{"compound": "tetragonal LiAlCu₆", "space_group": "P4/mmm, #123", "method": "SevenNet-l3i5 (machine-learned potential)", "mixing energy relative to LiCu₃ and AlCu₃ in the Pm3̄m structure [meV atom⁻¹]": -6.821}